Compound  Case  Theory  Remark  Result
Ge(111), with one H on each top Ge atom  reaction Ge-H* + AlMe3 → Ge-AlMe2* + CH4 (ligand exchange on a hydrogen-ended surface), 1.25 nm² cell  HSE06-D3(BJ)//r²SCAN+rVV10  not checked against measurements  adsorption energy before reaction (negative if bound) -0.60 eV; reaction energy (from the separated reactants to the separated products) -1.07 eV; reaction energy (from the separated reactants to the adsorbed products, before desorption) -1.28 eV; desorption energy of the gaseous product 0.21 eV
bare α-quartz SiO2(0001), closed by siloxane bridges  reaction Sn(NMe2)4 → Sn(NMe2)3* + NMe2* (dissociative adsorption), 1.44 nm² surface cell  ωB97M-V//r²SCAN+rVV10  not checked against measurements  adsorption energy before reaction (negative if bound) -0.76 eV
H-covered Si(110) surface, apart from the reacting sites  reaction Si2H6(g) → SiH3* + SiH3* (dissociative adsorption) at two top atoms that face each other across a trough (bare Si and bare Si), 1.25 nm² surface cell  HSE06-D3(BJ)//r²SCAN+rVV10  not checked against measurements  adsorption energy before reaction (negative if bound) -0.44 eV; reaction energy (from the separated reactants to the product) -2.62 eV
β-Si$_3$N$_4$(0001) surface with 6.0 NH$_2$/nm² and 6.0 NH/nm²  reaction N-H* + Al(OMe)3 → N-Al(OMe)2* + MeOH (first ligand exchange), 1.50 nm² supercell  rev-vdW-DF2//r²SCAN+rVV10  not checked against measurements  adsorption energy before reaction (negative if bound) -1.92 eV; reaction energy (from the separated reactants to the separated products) -0.64 eV; reaction energy (from the separated reactants to the separated products, at the best site found) -1.14 eV; reaction energy (from the separated reactants to the adsorbed products, before desorption) -1.10 eV; desorption energy of the gaseous product 0.46 eV
fluorinated α-Al$_2$O$_3$ (0001) surface with an F coverage of 10.2 nm⁻²  ligand transfer F* + SiCl3(CH3) → Cl* + SiFCl2(CH3), which hands Cl to a top Al atom (originally bonded to 2 O and 2 F), 1.37 nm² surface cell  RPBE//r²SCAN+rVV10  not checked against measurements; the starting site has a lower form  adsorption energy before reaction (negative if bound) 0.47 eV; reaction energy (from the separated reactants to the separated products) -0.20 eV; reaction energy (from the separated reactants to the adsorbed products, before desorption) 0.68 eV; desorption energy of the gaseous product -0.88 eV